Ca3Si2As4(10-1) surface [P21/c, monoclinic], Si-terminated, with SiAs beneath, from the bulk band edges
functional: HSE06
electron affinity: 3.03 eV

Ba3V4O13 [C2/c, monoclinic]
functional: r2SCAN
formation energy: -2.96 eV/atom

BeCN2 [I-42d, tetragonal], Cu interstitial (Cu_i)
functional: r2SCAN with HSE06 band edges
unpaired electrons (charge +2): 1
unpaired electrons (charge +1): 0.00
unpaired electrons (charge -1): 0.00
unpaired electrons (charge -2): 1
unpaired electrons (charge -3): 0.00

Ba3P6O6N8 [P-3], La on Ba's site, site 1a at 0 0 0
functional: HSE06
transition level above valence band (+1/-1): 3.52 eV
transition level below conduction band (+1/-1): 2.51 eV
transition level above valence band (-1/-3): 4.02 eV
transition level below conduction band (-1/-3): 2.00 eV